Calculated properties

Compound & Space group & Case & Method & Remark & ¹⁷⁷Hf A-tensor eigenvalue of smallest magnitude [MHz] & Principal component of A(¹⁷⁷Hf) with the second-largest magnitude [MHz] & Hafnium-177 hyperfine interaction tensor eigenvalue farthest from zero [MHz] \\
\hline
o-HfO$_2$ & Pca2$_1$ & oxygen vacancy, charge +1, spin 1/2, on the O site with 3 Hf at a mean 2.10 Å, about C1 symmetry, nucleus: Hf with 6 O at 2.03 to 2.18 Å, 3.9 Å from the atom with the most spin & DFT-HSE06 & hardly checked against measurements for such a metal; the electron may be partly the host's own; the orbital term is left out, and may be large; the isotropic part lacks core polarization & 88.1 & 89.5 & 112 \\